First-principles data

1. Ti (P63/mmc), in shear on (0001) along [2-1-10], other stresses relaxed: r2SCAN (remark: in r2SCAN the structure is unstable, or nearly so, even before it's strained) length of the most stretched Ti–Ti bond at 0% shear strain 2.872 angstrom, length of the most stretched Ti–Ti bond at 1.4% shear strain 2.889 angstrom, length of the most stretched Ti–Ti bond at 3.5% shear strain 2.915 angstrom, length of the most stretched Ti–Ti bond at 7% shear strain 2.961 angstrom, length of the most stretched Ti–Ti bond at 10.5% shear strain 3.010 angstrom, length of the most stretched Ti–Ti bond at 14% shear strain 3.064 angstrom